First-principles data

With DFT (r2SCAN), we obtain for N at the Σ5 (310)[001] symmetric tilt grain boundary in fcc Cu (substituting for Cu 1.0 Å from the boundary plane, one solute atom per 0.81 nm²) (remark: this method missed its lab check; the solute relaxes over 1 Å off that site) a solute segregation energy, referenced to an interstitial site in bulk Cu (negative values favour segregation) of -0.14 eV.